Relaxed structures from a DFT study of As on Ga's site at the As core of the perfect 60° dislocation in GaAs (F-43m)

They can include metastable forms and reference structures, such as a clean host or a free molecule. Learned potentials proposed many of the starting structures, and made any amorphous part.

The defect in the dipole's cell (As289Ga287), relaxed in r2SCAN:
576
Lattice="18.9511 -19.7375 -0.8986 22.6495 19.7375 0.508 0 0 16.0337" pbc="T T T"
As 24.817 -0.431 -0.23
As 23.011 -3.706 0.009
Ga 18.327 -2.884 -0.004
Ga 25.317 -2.868 0.012
Ga 23.181 -6.169 0.14
As 16.093 -3.767 0.09
As 20.644 -16.863 0.212
Ga 23.022 -16.024 0.21
As 23.191 -13.557 0.238
As 25.608 -10.267 0.232
Ga 20.931 -9.453 0.222
As 20.876 -6.993 0.162
As 27.959 -6.916 0.206
Ga 16.279 -6.206 0.229
As 30.337 -3.432 0.189
Ga 16.125 -16.044 0.269
As 16.28 -13.591 0.327
Ga 25.554 -12.757 0.255
Ga 18.583 -12.746 0.267
As 18.628 -10.29 0.267
Ga 27.955 -9.435 0.271
Ga 30.301 -5.989 0.272
Ga 14.087 -9.513 0.399
As 14.038 -7.098 0.416
As 11.135 -0.631 0.39
As 11.791 -10.29 0.512
Ga 11.629 -3.007 0.497
Ga 32.877 -2.739 0.495
Ga 9.477 -6.366 0.631
As 7.167 -7.049 0.729
As 40.422 -0.443 0.666
As 33.499 -0.318 0.738
Ga 35.911 0.442 0.695
As 9.459 -3.982 0.764
As 36.461 2.864 0.839
Ga 5.191 -2.854 0.869
Ga 32.137 3.97 1.008
Ga 34.446 7.041 0.962
As 5.706 -0.436 1.076
Ga 8.128 0.345 1.08
Ga 1.19 0.44 1.054
As 8.817 2.756 1.139
As 29.9 3.113 1.144
As 32.132 6.359 1.061
As 11.315 6.005 1.248
Ga 27.562 7.077 1.242
Ga 29.818 10.281 1.168
Ga 11.354 3.453 1.263
Ga 13.651 6.924 1.325
As 13.659 9.446 1.274
As 27.526 9.497 1.259
Ga 16.004 10.271 1.348
Ga 25.345 13.59 1.337
Ga 25.441 3.744 1.412
As 18.405 6.152 1.406
As 25.314 6.189 1.353
Ga 20.711 6.982 1.402
As 20.674 9.444 1.375
Ga 22.98 10.281 1.35
As 23.039 12.738 1.379
As 16.066 12.759 1.354
Ga 18.428 13.554 1.397
As 25.52 16.042 1.415
As 14.442 -0.547 1.546
As 16.247 2.833 1.459
As 23.206 2.861 1.503
Ga 18.549 3.685 1.489
As 18.624 16.018 1.459
Ga 20.999 16.858 1.467
As 21.354 -0.441 1.746
Ga 16.671 0.384 1.664
Ga 23.611 0.422 1.73
As 28.269 -0.355 1.773
As 19.518 -3.719 2.021
Ga 21.792 -2.881 1.984
As 26.602 -3.653 2.061
Ga 14.934 -2.933 2.075
Ga 28.947 -2.768 2.12
Ga 30.264 0.906 2.067
Ga 19.537 -16.027 2.224
Ga 22.042 -12.733 2.241
As 22.097 -10.268 2.228
Ga 24.424 -9.447 2.224
As 17.43 -7.022 2.232
As 24.39 -6.972 2.16
Ga 19.704 -6.173 2.16
Ga 26.717 -6.133 2.185
As 17.202 -16.894 2.259
As 19.713 -13.569 2.263
As 29.12 -10.315 2.293
Ga 17.491 -9.469 2.279
As 31.478 -6.885 2.307
Ga 15.19 -12.751 2.351
As 15.214 -10.321 2.385
Ga 12.879 -6.276 2.416
As 12.76 -3.862 2.435
Ga 10.644 -9.523 2.54
Ga 33.857 -6.122 2.454
As 34.016 -3.637 2.506
As 10.619 -7.123 2.603
Ga 36.455 -2.866 2.571
As 36.966 -0.435 2.688
Ga 39.348 0.413 2.678
Ga 6.076 -6.206 2.758
Ga 8.448 -3.087 2.808
Ga 32.567 0.73 2.786
As 6.151 -3.775 2.862
Ga 35.462 3.785 2.863
As 35.542 6.207 2.944
As 2.269 -0.416 3.048
As 33.17 3.085 2.981
As 9.043 -0.722 3.101
Ga 4.647 0.437 3.08
As 5.204 2.864 3.109
Ga 7.651 3.627 3.139
Ga 30.997 7.115 3.089
As 30.969 9.516 3.148
Ga 28.758 3.905 3.166
As 7.759 6.119 3.163
As 28.718 6.312 3.228
Ga 10.14 6.893 3.233
As 12.663 2.706 3.307
As 24.115 9.455 3.348
Ga 12.489 10.321 3.258
Ga 26.396 10.306 3.279
As 26.429 12.741 3.329
Ga 13.141 0.235 3.427
As 26.594 2.915 3.422
Ga 14.984 3.636 3.421
As 14.878 6.123 3.353
As 21.882 6.16 3.412
Ga 17.206 6.966 3.397
Ga 24.161 7.007 3.361
As 17.182 9.444 3.361
Ga 19.512 10.263 3.38
As 19.578 12.728 3.398
Ga 21.909 13.562 3.393
Ga 24.442 16.888 3.436
As 19.761 2.858 3.519
Ga 22.035 3.703 3.491
As 22.106 16.019 3.458
As 17.893 -0.448 3.718
Ga 20.152 0.41 3.712
Ga 27.037 0.499 3.724
As 24.816 -0.431 3.779
As 23.015 -3.706 4.019
Ga 18.341 -2.882 4.004
Ga 25.319 -2.867 4.022
Ga 23.184 -6.169 4.149
As 16.108 -3.758 4.093
As 20.645 -16.864 4.22
Ga 23.025 -16.024 4.217
As 23.191 -13.557 4.245
As 25.608 -10.267 4.238
Ga 20.934 -9.454 4.231
As 20.881 -6.994 4.171
As 27.959 -6.916 4.214
Ga 16.274 -6.2 4.232
As 30.336 -3.432 4.197
Ga 16.127 -16.053 4.278
As 16.286 -13.604 4.335
Ga 25.553 -12.756 4.258
Ga 18.585 -12.749 4.275
As 18.633 -10.294 4.276
Ga 27.955 -9.435 4.278
Ga 30.301 -5.989 4.28
Ga 14.078 -9.496 4.394
As 14.022 -7.075 4.396
Ga 11.646 -3.018 4.431
As 11.135 -0.644 4.398
As 11.79 -10.292 4.52
Ga 32.876 -2.739 4.503
Ga 9.478 -6.365 4.634
As 7.166 -7.049 4.736
As 40.423 -0.441 4.673
As 33.498 -0.318 4.747
Ga 35.909 0.442 4.704
As 9.47 -3.982 4.76
As 36.46 2.863 4.847
Ga 5.163 -2.853 4.891
Ga 32.137 3.969 5.017
Ga 34.447 7.039 4.97
As 5.705 -0.438 5.086
Ga 8.134 0.335 5.084
Ga 1.192 0.439 5.056
As 8.82 2.749 5.148
As 32.133 6.357 5.07
As 29.9 3.111 5.153
Ga 27.562 7.076 5.25
Ga 29.818 10.281 5.174
Ga 11.355 3.453 5.274
As 11.315 6.005 5.258
Ga 13.652 6.924 5.334
As 13.66 9.447 5.283
As 27.526 9.496 5.267
Ga 25.441 3.743 5.42
As 18.404 6.152 5.415
As 25.313 6.188 5.362
Ga 20.71 6.981 5.412
As 20.671 9.442 5.385
Ga 16.005 10.271 5.357
Ga 22.976 10.279 5.361
As 23.032 12.735 5.39
As 16.068 12.76 5.363
Ga 18.43 13.555 5.406
Ga 25.335 13.588 5.351
As 25.501 16.039 5.432
As 16.247 2.834 5.469
As 23.207 2.861 5.511
Ga 18.55 3.685 5.498
As 18.628 16.019 5.468
Ga 21.006 16.858 5.477
As 14.437 -0.545 5.554
Ga 16.666 0.384 5.675
Ga 23.612 0.422 5.74
As 21.356 -0.44 5.759
As 28.269 -0.356 5.781
As 19.523 -3.719 6.031
Ga 21.795 -2.88 5.993
As 26.602 -3.654 6.072
Ga 14.938 -2.931 6.075
Ga 28.947 -2.768 6.129
Ga 30.264 0.905 6.076
Ga 19.538 -16.027 6.232
As 22.097 -10.269 6.239
Ga 24.425 -9.448 6.233
As 17.431 -7.023 6.232
As 24.39 -6.973 6.17
Ga 19.705 -6.173 6.166
Ga 26.717 -6.133 6.195
As 17.203 -16.893 6.271
As 19.714 -13.569 6.273
Ga 15.19 -12.752 6.349
Ga 22.042 -12.734 6.251
As 29.12 -10.312 6.301
Ga 17.492 -9.469 6.283
As 31.478 -6.883 6.315
As 15.215 -10.323 6.372
Ga 12.882 -6.282 6.415
As 12.765 -3.871 6.38
Ga 10.644 -9.524 6.548
Ga 33.857 -6.121 6.462
As 34.017 -3.636 6.514
As 10.62 -7.125 6.607
Ga 36.455 -2.865 6.578
As 36.968 -0.435 6.696
Ga 39.351 0.413 6.688
Ga 6.078 -6.206 6.763
Ga 8.452 -3.085 6.8
Ga 32.566 0.73 6.796
As 6.155 -3.776 6.867
Ga 35.462 3.784 6.872
As 33.169 3.084 6.99
As 35.542 6.205 6.952
As 9.038 -0.718 7.115
As 2.261 -0.415 7.055
Ga 4.633 0.439 7.082
As 5.204 2.865 7.116
Ga 7.651 3.638 7.141
Ga 30.997 7.115 7.097
Ga 28.758 3.905 7.175
As 7.758 6.126 7.167
As 28.718 6.312 7.236
Ga 10.14 6.897 7.24
As 30.969 9.516 7.155
As 12.662 2.703 7.316
Ga 12.49 10.323 7.266
Ga 26.396 10.306 7.287
As 26.43 12.741 7.338
Ga 13.135 0.229 7.44
As 26.594 2.915 7.431
Ga 14.982 3.634 7.43
As 14.877 6.122 7.362
As 21.881 6.159 7.421
Ga 17.205 6.965 7.406
Ga 24.16 7.006 7.37
As 17.182 9.443 7.371
As 24.116 9.455 7.357
Ga 19.512 10.262 7.39
As 19.578 12.728 7.409
Ga 21.908 13.562 7.406
As 19.76 2.856 7.528
Ga 22.034 3.702 7.5
As 22.106 16.019 7.474
Ga 24.443 16.887 7.458
As 17.884 -0.449 7.73
Ga 20.146 0.409 7.722
Ga 27.037 0.499 7.733
As 24.817 -0.432 7.788
As 23.011 -3.707 8.031
Ga 18.337 -2.883 8.011
Ga 25.317 -2.868 8.032
As 16.107 -3.765 8.093
As 20.646 -16.862 8.229
Ga 23.025 -16.025 8.224
As 25.608 -10.267 8.247
Ga 20.931 -9.453 8.24
As 20.876 -6.993 8.181
As 27.959 -6.916 8.223
Ga 16.281 -6.205 8.235
Ga 23.181 -6.17 8.159
As 30.337 -3.432 8.206
Ga 16.125 -16.044 8.287
As 16.28 -13.591 8.346
As 23.192 -13.557 8.254
Ga 25.554 -12.757 8.268
Ga 18.583 -12.746 8.284
As 18.628 -10.29 8.285
Ga 27.955 -9.435 8.287
Ga 30.301 -5.988 8.289
Ga 14.089 -9.518 8.388
As 14.041 -7.105 8.378
Ga 11.656 -3.039 8.378
As 11.136 -0.666 8.409
As 11.794 -10.295 8.527
Ga 32.877 -2.738 8.511
Ga 9.48 -6.368 8.636
As 7.169 -7.049 8.742
As 9.481 -3.984 8.748
As 40.424 -0.442 8.684
Ga 35.912 0.443 8.712
As 33.5 -0.318 8.755
Ga 5.193 -2.858 8.911
As 36.461 2.864 8.856
Ga 32.136 3.97 9.026
Ga 34.447 7.038 8.978
As 5.689 -0.435 9.086
Ga 1.193 0.44 9.068
Ga 8.09 0.381 9.061
As 8.82 2.776 9.15
As 32.132 6.358 9.079
As 29.9 3.113 9.163
Ga 29.819 10.281 9.18
Ga 11.356 3.468 9.278
As 11.317 6.015 9.266
Ga 13.654 6.93 9.342
Ga 27.562 7.076 9.258
As 13.66 9.451 9.291
As 27.527 9.496 9.275
Ga 25.441 3.743 9.429
As 18.403 6.149 9.425
As 25.314 6.188 9.37
Ga 20.71 6.98 9.42
As 20.674 9.442 9.395
Ga 16.005 10.273 9.366
Ga 22.979 10.28 9.37
As 23.038 12.736 9.401
As 16.067 12.761 9.371
Ga 18.428 13.555 9.415
Ga 25.343 13.589 9.363
As 25.522 16.04 9.448
As 16.242 2.828 9.478
As 23.206 2.86 9.52
Ga 18.545 3.681 9.506
As 18.624 16.019 9.477
Ga 20.999 16.859 9.486
As 14.419 -0.568 9.566
Ga 16.649 0.374 9.687
Ga 23.611 0.421 9.748
As 21.354 -0.442 9.767
As 28.27 -0.355 9.79
As 19.51 -3.719 10.045
Ga 21.785 -2.882 10.005
As 26.602 -3.654 10.08
Ga 14.915 -2.965 10.067
Ga 28.947 -2.768 10.138
Ga 30.265 0.906 10.085
Ga 19.538 -16.025 10.24
As 22.096 -10.268 10.246
Ga 24.425 -9.449 10.242
As 17.423 -7.02 10.247
As 24.39 -6.973 10.178
Ga 19.699 -6.173 10.177
Ga 26.716 -6.133 10.203
As 17.202 -16.89 10.278
As 19.713 -13.567 10.28
Ga 22.042 -12.734 10.259
As 29.12 -10.311 10.31
Ga 17.488 -9.465 10.294
As 31.478 -6.883 10.324
As 12.755 -3.942 10.309
Ga 15.186 -12.739 10.365
As 15.206 -10.307 10.394
Ga 12.897 -6.327 10.386
Ga 33.856 -6.121 10.471
As 34.016 -3.637 10.523
Ga 10.643 -9.533 10.555
As 10.631 -7.134 10.601
Ga 36.453 -2.864 10.587
As 36.968 -0.434 10.705
Ga 39.35 0.415 10.696
Ga 6.095 -6.2 10.774
Ga 8.515 -3.045 10.783
Ga 32.567 0.73 10.803
As 6.212 -3.772 10.889
Ga 35.463 3.786 10.88
As 33.171 3.085 10.998
As 35.542 6.207 10.961
As 8.969 -0.655 11.092
As 2.265 -0.416 11.066
Ga 4.64 0.439 11.095
As 5.203 2.865 11.125
Ga 30.996 7.115 11.107
Ga 7.646 3.639 11.152
Ga 28.757 3.907 11.184
As 7.761 6.127 11.178
As 28.718 6.314 11.245
As 30.969 9.517 11.162
As 12.664 2.723 11.319
Ga 10.143 6.898 11.253
Ga 12.489 10.323 11.275
Ga 26.404 10.31 11.297
As 26.445 12.746 11.349
Ga 13.086 0.243 11.42
As 26.594 2.916 11.439
Ga 14.982 3.647 11.436
As 14.88 6.133 11.371
As 21.883 6.159 11.429
Ga 17.207 6.97 11.414
Ga 24.162 7.008 11.379
As 17.184 9.447 11.379
As 24.122 9.458 11.367
Ga 19.513 10.264 11.398
As 19.578 12.729 11.416
Ga 21.907 13.562 11.413
As 19.758 2.855 11.536
Ga 22.033 3.702 11.509
As 22.103 16.019 11.48
Ga 24.438 16.888 11.46
As 17.884 -0.452 11.733
Ga 20.145 0.408 11.729
Ga 27.038 0.5 11.741
As 24.817 -0.431 11.796
As 23.011 -3.707 12.037
Ga 18.311 -2.887 12.023
Ga 25.317 -2.868 12.039
As 16.07 -3.761 12.114
As 20.645 -16.862 12.237
Ga 23.024 -16.024 12.234
Ga 20.931 -9.454 12.248
As 20.876 -6.993 12.189
As 27.959 -6.916 12.232
Ga 23.181 -6.17 12.167
As 30.336 -3.432 12.214
Ga 16.125 -16.044 12.295
As 23.192 -13.557 12.262
Ga 25.555 -12.758 12.278
Ga 18.584 -12.746 12.292
As 18.628 -10.29 12.293
As 25.608 -10.268 12.256
Ga 27.955 -9.435 12.296
Ga 16.269 -6.199 12.25
Ga 30.301 -5.988 12.297
As 16.281 -13.591 12.353
Ga 14.076 -9.487 12.413
As 14.014 -7.066 12.413
As 10.955 -0.333 12.419
As 11.79 -10.293 12.538
As 11.793 -2.82 12.514
Ga 32.876 -2.738 12.52
Ga 9.568 -6.312 12.639
As 7.231 -6.992 12.749
As 40.424 -0.441 12.691
Ga 35.911 0.443 12.72
As 9.601 -3.882 12.76
As 33.499 -0.317 12.764
Ga 5.176 -2.86 12.901
As 36.461 2.865 12.864
Ga 32.137 3.969 13.034
Ga 34.448 7.039 12.988
As 5.676 -0.441 13.112
Ga 1.193 0.442 13.075
Ga 8.075 0.374 13.105
As 32.133 6.358 13.086
As 8.803 2.766 13.167
As 29.901 3.112 13.17
Ga 29.85 10.322 13.19
Ga 11.341 3.44 13.286
As 11.314 6.004 13.276
Ga 27.574 7.095 13.267
As 13.659 9.449 13.3
As 27.552 9.522 13.283
Ga 25.445 3.752 13.437
As 18.401 6.145 13.432
As 25.324 6.2 13.378
Ga 13.648 6.927 13.351
Ga 20.708 6.977 13.428
As 20.672 9.44 13.402
Ga 16.004 10.273 13.374
Ga 22.977 10.278 13.377
As 23.035 12.735 13.407
As 16.067 12.761 13.38
Ga 18.428 13.556 13.423
Ga 25.34 13.587 13.367
As 25.512 16.037 13.446
As 16.237 2.821 13.483
As 23.21 2.865 13.528
Ga 18.541 3.676 13.515
As 18.624 16.019 13.485
Ga 20.999 16.86 13.493
As 14.398 -0.571 13.551
Ga 16.637 0.364 13.681
As 21.356 -0.439 13.773
As 28.27 -0.355 13.798
Ga 23.613 0.425 13.756
As 19.51 -3.719 14.045
Ga 21.786 -2.88 14.008
As 26.602 -3.654 14.088
Ga 14.898 -2.953 14.114
Ga 28.947 -2.768 14.146
Ga 30.265 0.905 14.093
Ga 19.538 -16.026 14.249
As 24.39 -6.973 14.187
Ga 19.699 -6.172 14.184
Ga 26.716 -6.133 14.211
As 17.202 -16.89 14.286
As 19.713 -13.568 14.289
Ga 22.042 -12.734 14.267
As 22.096 -10.268 14.255
As 29.119 -10.312 14.319
Ga 17.489 -9.466 14.302
Ga 24.425 -9.449 14.251
As 17.424 -7.02 14.253
As 31.478 -6.883 14.333
Ga 15.186 -12.739 14.371
As 15.206 -10.307 14.4
Ga 12.889 -6.332 14.47
Ga 33.856 -6.121 14.479
As 34.016 -3.637 14.531
Ga 10.64 -9.529 14.563
As 10.619 -7.128 14.636
As 12.749 -3.935 14.581
Ga 36.453 -2.865 14.596
As 36.968 -0.434 14.713
Ga 39.351 0.415 14.704
Ga 6.098 -6.201 14.776
Ga 8.497 -3.053 14.831
Ga 32.567 0.73 14.812
As 6.196 -3.772 14.868
Ga 35.463 3.786 14.889
As 33.171 3.085 15.007
As 35.542 6.208 14.97
As 9.041 -0.692 15.123
As 2.258 -0.414 15.077
Ga 4.628 0.441 15.113
As 5.198 2.865 15.136
Ga 30.996 7.115 15.113
Ga 7.641 3.639 15.166
Ga 28.758 3.906 15.191
As 7.759 6.127 15.191
As 30.967 9.517 15.174
As 12.66 2.7 15.33
As 28.718 6.314 15.253
Ga 10.141 6.897 15.257
Ga 12.489 10.323 15.283
Ga 26.405 10.311 15.302
As 26.594 2.916 15.447
Ga 14.98 3.634 15.444
As 14.876 6.122 15.377
As 21.884 6.16 15.437
Ga 17.204 6.964 15.422
Ga 24.163 7.009 15.386
As 17.181 9.442 15.386
As 24.122 9.459 15.372
Ga 19.511 10.262 15.405
As 19.576 12.727 15.424
As 26.446 12.747 15.35
Ga 21.907 13.561 15.42
Ga 13.149 0.231 15.458
As 19.76 2.856 15.544
Ga 22.034 3.703 15.516
As 22.103 16.019 15.486
Ga 24.438 16.888 15.466
As 17.881 -0.452 15.735
Ga 20.143 0.408 15.733
Ga 27.037 0.5 15.749
